First-principles data

crystal & symmetry & system & theory & result \\
\hline
rhombohedral AlBiTiScO$_6$ & R3 & - & r²SCAN & density of states within about 0.4 eV of the Fermi level 0.138 states/eV per atom; spin polarisation near the Fermi level 39.19 %; largest spin moment on one atom 0.329 μB \\
fcc copper & - & neutral Cu self-interstitial (Cu$_\text{i}$), 27-site supercell & GGA-PBEsol & density of states within about 0.4 eV of the Fermi level 0.262 states/eV per atom \\